Computed values

When a surface Cu atom (bonded to 9 Cu, and to Pt of the adsorbate; 0.1 Å above the adsorbate-free surface's top heavy atom; one of 3 alike) beside the adsorbed product of the step Pt(MeCp)Me3 → Pt(MeCp)Me2* + Me* on adsorbate-free Cu (111) facet (surface coverage 1.14 nm⁻²) is calculated with r2SCAN on r2SCAN+rVV10 geometries (remark: the product may have lower forms), the Bader atomic charge q(Cu) in the electronic ground state is 0.08 e and the Cu Bader charge (core-hole state, incl. hole charge) is 0.59 e. When the H–H complex (H_i–H_i) in bixbyite Sc2O3 (charge 0, C1 symmetry, local vibrational mode: the 4th highest of 4, mainly a rattling of the whole H2 molecule) is calculated with DFT-r2SCAN (remark: the structure may be metastable in r2SCAN), the harmonic vibrational wavenumber is 749 cm^-1. We ran ωB97X-D3(BJ) on the gas-phase oxidative addition RuCl2(CO)2 + H2O → RuH(OH)Cl2(CO)2 and found that its Ru partial charge in the first reactant (Hirshfeld scheme) is 0.47 e, its O–H interatomic distance for the bond undergoing reaction in the second reactant is 0.96 Å, its BO_Mayer(O–H) of the reacting bond in reactant 2 is 1.00 and its Hirshfeld partial charge on the O atom of the second reactant is -0.33 e. We ran r2SCAN on HSE06 geometries on the Cl–C complex (ClC–CSi) in 4H-SiC (4H polytype, charge 0, spin 1/2, on the hexagonal site of C and the quasi-cubic site of Si, about Cs symmetry, nucleus: Cl with 3 Si at 2.18 to 2.51 Å, part of the defect, 2.51 Å from the atom with the most spin) and found that its ³⁵Cl quadrupole coupling constant is 25.8 MHz and its spin density integrated over the atom's Voronoi cell is 0.018 electrons. When Li on Ga's site next to Zn on Ga's site in wurtzite GaN (P63mc) (net spin 1 μB at charge 0 and 2 μB at charge -1, in a metastable form at charge -1) is calculated with HSE06 + one-dimensional multiphonon theory (remark: from an extrapolated curve; other routes probably dominate; such values missed their lab check badly, and real capture can be far faster), the hole capture cross section by direct multiphonon emission at room temperature for the defect in charge state -1 is 3.2e-24 cm², the hole capture cross section by direct multiphonon emission at 450 K for the defect in charge state -1 is 7.2e-23 cm², the direct multiphonon rate coefficient for hole capture at room temperature into the defect with initial charge q = -1 is 3.2e-17 cm³/s and the activation energy of the hole capture cross section near 300 K for charge state -1 is 0.17 eV. We ran HSE06 ΔSCF on a Si atom (bonded to 2 N at 1.71 to 1.72 Å and 2 Si at 2.32 to 2.37 Å; bonded to the added N; 1.3 Å into the Si from the interface) at a regular Si-Si bond with added N (charge -1; 1.0 Å into the Si from the interface) in a stack of SiO2/Si(001) system with nitrogen incorporation (remark: atoms' shifts narrowly missed their lab check; one small model of the interface; the frozen core made Si's shifts 12% too large in test molecules) and found that its BE(Si 2p) − mean BE(Si 2p inside defect-free Si) is 0.22 eV. We ran DFT-r2SCAN on an O atom (bonded to 3 In; to 4 In without the defect; 2.87 Å from the defect) at interstitial H (charge -1; as H on metal; nearest metals In at 1.9 Å, In at 1.9 Å, In at 3.2 Å, In at 3.2 Å and In at 3.5 Å) in amorphous oxide of In and Zn in the atomic ratio 5:1 (remark: not checked against measurements; a learned potential made the glass; usually not the lowest form at this charge; includes a lasting rearrangement of the glass; without the cell's charged background, about 0.2 eV higher per unit of positive charge; with the core hole its sign may differ) and found that its O 1s XPS binding energy shift (initial-state approximation) referenced to the mean of all O sites in the defect-free film is -0.15 eV and its ΔEB(O 1s, initial state) with respect to the same site in the defect-free cell is -0.33 eV. When the reaction AlH2(iPr-amd)* → AlH2* + iPr-amd* on Al/Cu-terminated θ-CuAl2(101) (iPr-amd: N,N'-diisopropylacetamidinate) is calculated with rev-vdW-DF2 (remark: this method puts whole depositions too far uphill), the reaction energy with each species adsorbed separately is 0.20 eV. We ran B3LYP-D4/C-PCM on the intermediate in the aqueous cleavage of the Si-O bond of Si(OH)2-O in the ring Si(OH)2O(SiH2O)2 (a cluster model of strained SiO2) by H2F3⁻ (3 further explicit waters, etchant at 1 mol/L, associative path; at this point: adduct) and found that its length of the Si–O bond to the leaving group is 1.689 Å, its new-bond length d(Si–F) is 1.737 Å and its angle between the newly bound group and the leaving group at the reaction center is 88 degrees. When Cl replacing Sb (ClSb) in Ga1 Sb1 (+2 charge state, 1 × 10²⁰ defects per cm³, excluding phonon scattering by free carriers) is calculated with r2SCAN + T-matrix and Boltzmann transport (remark: this method missed its lab check on dopants that give free carriers; the defect's scattering is probably a little low; rough, as an atom is too loosely held to be harmonic), the reduction in lattice thermal conductivity at room temperature is 75 % and the additional thermal resistivity at room temperature is 83 m K/kW. When an O atom (neighbours Ga at 1.84 Å (which has 3 O), In at 2.09 Å (5 O), Zn at 2.16 Å (4 O), In at 2.39 Å (7 O); 2.54 Å from the defect) at an O vacancy holding one H (charge -1; as H on metal; the missing O was bonded to 1 In, 1 Ga and 1 Zn; nearest metals Ga at 1.7 Å, In at 2.2 Å, Zn at 2.4 Å, Zn at 3.1 Å and Zn at 3.2 Å) in amorphous In-Ga-Zn oxide (In:Ga:Zn = 1:1:2) is calculated with DFT-r2SCAN (remark: such values missed their lab check; a learned potential made the glass; it may ionize in a larger cell; metals trap two of the electrons, and in HSE06 such forms are almost never as stable as charge +1; the sign means little, as η is near 1), the ¹⁷O quadrupolar coupling constant C_Q is -3.40 MHz and the asymmetry parameter η of the electric field gradient tensor is 0.85. We ran RPBE ΔSCF on r2SCAN+rVV10 geometries on a Br atom (bonded to Ti) of intact adsorbed TiBr4 on Ir(111) with one fcc-bound O atom per four top-layer Ir atoms (2×2 periodicity) (surface coverage 0.98 nm⁻²) (remark: its lab check passed, but had no case like this; at best metastable, as a reacted form is lower; a bond of the surface opens) and found that its Br 3d5/2 core-level binding energy (CLBE, Fermi-level reference, aligned to one measured peak) is 68.48 eV. When one Cl atom captured by the O monovacancy in Ir1 O2 (P42/mnm) is calculated with PBEsol on rescaled r2SCAN geometries (remark: not checked against measurements), the log₁₀(N_vac/N_host) for a trapped Cl fraction of 0.5 at T = 100 °C is -86.2, the log₁₀(N_vac/N_host) for a trapped Cl fraction of 0.5 at T = 400 °C is -47.5 and the log₁₀(N_vac/N_host) for a trapped Cl fraction of 0.5 at T = 800 °C is -29.6. We ran DFT-r2SCAN on an In atom (bonded to 5 O at 2.05 to 2.32 Å) in amorphous oxide of In and Zn in the atomic ratio 1:1 (defect-free, melt-quenched sample 6) (remark: such values missed their lab check, which had only other elements; a learned potential made the glass) and found that its nuclear quadrupole interaction constant C_Q(¹¹⁵In) is 242 MHz and its asymmetry parameter η of the electric field gradient tensor is 0.33. We ran DFT-r2SCAN on a Zn atom (bonded to 4 O; 3.94 Å from the defect) at an O vacancy (charge 0; the missing O was bonded to 2 In and 1 Ga; nearest metals Ga at 1.6 Å, In at 1.8 Å, In at 2.5 Å, In at 3.3 Å and In at 3.5 Å) in amorphous In-Ga-Zn oxide (In:Ga:Zn = 4:1:1) (remark: such values missed their lab check; a learned potential made the glass) and found that its C_Q (e²qQ/h) of ⁶⁷Zn is 8.6 MHz and its asymmetry parameter η of the electric field gradient tensor is 0.83. We ran r2SCAN+rVV10//rev-vdW-DF2 on CF4_ads on platinum (111) (remark: the same calculation in rev-vdW-DF2 missed its lab check) and found that its adsorption energy E_ads (negative = bound) is -0.26 eV and its ΔE_form with HF, CH4 and H2 gases as the energy reference is 2.27 eV.